Calculated properties

Crystal & Space group & Case & Functional & Result \\
\hline
TiO & P-62m & -2.4% biaxial strain in the (10-10) plane & AM05+U & density of states within about 0.2 eV of the Fermi energy 0.112 states/eV per atom; strain energy 17.96 meV atom⁻¹; average of the two in-plane principal stresses (tension taken as positive) -11.16 GPa \\
Pb3GeSe4 & P4/mmm & on the lattice of Pb3SnSe4 & DFT-LDA & computed electronic band gap 0.16 eV \\